| formula | space group | case | lab value | functional | remark | result |
|---|---|---|---|---|---|---|
| Hf2CSb | P6_3/mmc, hexagonal | - | - | TPSS | - | average volume per atom 17 A^3/atom |
| Co7RuNi2 | P3m1, trigonal | - | - | DFT (PBEsol) | - | calculated E_gap 0.0 eV |
| SrAu2Zn2 | P4/nmm, tetragonal | - | - | DFT (PBEsol) | - | average volume per atom 21 A^3/atom |
| CdGa2AsPO7 | R3 | - | - | DFT (r2SCAN) | - | average volume per atom 15 A^3/atom |
| Sc6AsN5 | P31m, trigonal | (0001) plane strained biaxially by +0.5% | - | PET-MAD-S 1.6 (machine-learned potential) | - | energy difference ΔE with respect to the unstrained lattice 0.237 meV/atom; average in-plane normal stress (+ tensile, − compressive) 0.492 GPa |
| HgIn4Sb4S | R3m, rhombohedral | - | - | DFT (r2SCAN) | - | cell length a 4.591 Å; cell parameter along the c axis 55.26 Å; calculated density 5.823 g/cc; nearest-neighbor distance averaged over all atoms 2.738 Å |
| Sc6GeC | P2/m, monoclinic | - | - | DFT (r2SCAN) | - | mean distance between the germanium site and the 6 closest atoms 2.689 Å |
| Mg3Sc2Co2 | C2/m, monoclinic | -0.8% [001] uniaxial strain | - | DFT (r2SCAN) | - | largest Mg–ligand distance in the first coordination shell 3.353 Å; mean strain normal to the load axis 0.274 % |
| Li2SnP2 | P-3m1, trigonal | - | - | DFT (r2SCAN) | - | calculated density 3.633 g/cc; nearest-neighbor distance averaged over all atoms 2.538 Å; cell length a 3.930 Å; cell parameter along the c axis 6.649 Å; mean distance between the lithium site and the 7 closest atoms 2.627 Å |
| Hg2Zn3S5 | R3m | -3% uniaxial strain along [1-100], other dimensions held | - | DFT (LDA) | - | calculated direct band gap 0.428 eV |
| V2MoO6 | P-31m, trigonal | lattice fixed to that of Ta2MoO6 | - | hybrid DFT (HSE06) | doubtful | calculated E_gap 1.0 eV |
| Mg2Cr2O7 | C2/m, monoclinic | parallel spin configuration | - | DFT (r2SCAN) | doubtful: the cell isn't fully relaxed | highest spin magnetic moment among all atomic sites 1.104 μ_B |
| Na2TlNbO4 | I-42m, tetragonal | (110) plane strained biaxially by +2% | - | mBJ | - | electron band mass 0.84 mₑ |
| LaCo2GeSb | P4/nmm, tetragonal | - | - | DFT (PBEsol) | - | net magnetization 0.1 μB/atom |
| Pt3PdCo4 | P4mm | - | - | DFT (PBEsol) | - | average DOS within approximately ±0.2 eV of the Fermi level 0.981 states/eV per atom; spin polarisation of the electronic states near the Fermi level -56.56 %; highest spin magnetic moment among all atomic sites 1.879 μ_B; local orbital moment on the most magnetic species 0.071 μ_B; Voigt–Reuss–Hill shear modulus 115.4 GPa; Hill Young's modulus EH 299.2 GPa |
| Au2In4Sn | I4mm, tetragonal | -2.4% [001] uniaxial strain | - | DFT (PBEsol) | - | calculated E_gap 0.0 eV |
| InN | F-43m | - | InN (P63mc): formation enthalpy = -4.2 kcal/mol (298 K) | DFT (r2SCAN) | - | formation energy per atom -0.1 eV atom⁻¹ |
| Rh2Cu7 | P-31m | - | - | DFT (PBEsol) | - | K0 195 GPa |
| Mo3GaC2 | P6_3/mmc, hexagonal | - | - | hybrid DFT (HSE06) | - | average DOS within approximately ±0.4 eV of the Fermi level 0.539 states/eV per atom; Voigt–Reuss–Hill shear modulus 126.1 GPa; Hill Young's modulus EH 322.9 GPa; C11 428.0 GPa; C12 166.0 GPa; C13 160.7 GPa |
| Ti4Nb4Mo4CoCu3 | P-43m | - | - | hybrid DFT (HSE06) | - | average DOS within approximately ±0.4 eV of the Fermi level 0.640 states/eV per atom; spin polarisation of the electronic states near the Fermi level 7.80 %; highest spin magnetic moment among all atomic sites 1.810 μ_B |
| In5Ga2AlN8 | P3m1 | - | - | DFT (PBEsol) | - | average volume per atom 14 A^3/atom |
| Sn6GeSi3 | R3m, rhombohedral | (0001) plane strained biaxially by +1.5% | - | DFT (r2SCAN) | - | strain component in the direction normal to (0001) -0.673 % |
| YTaO4 | Cmc2_1, orthorhombic | -3% [001] uniaxial strain | - | DFT (r2SCAN) | - | harmonic average of the effective mass of holes over crystal directions 1.933 mₑ; energy difference ΔE with respect to the unstrained lattice 8.212 meV/atom; axial stress under uniaxial loading (tensile positive) -6.414 GPa |
| Hf5Zr3N8 | P2/m, monoclinic | -2.25% (001) biaxial strain, out-of-plane dimension fixed | - | DFT (r2SCAN) | - | nearest-neighbor distance averaged over all atoms 2.217 Å; shortest Hf–neighbor distance in the first coordination shell 2.200 Å; largest Hf–ligand distance in the first coordination shell 2.238 Å |